First-principles data

GaAlNb$_{4}$C$_{2}$ (P-3m1), 2 + 2 superlattice
functional: DFT-PBE
mass per unit volume: 7.015 g/cm³
⟨d$_{NN}$⟩: 2.351 Å
lattice constant a: 3.125 Å
cell length c: 27.57 Å
average nearest-neighbor distance around Ga (CN = 12): 2.983 Å
average nearest-neighbor distance around Al (CN = 12): 3.000 Å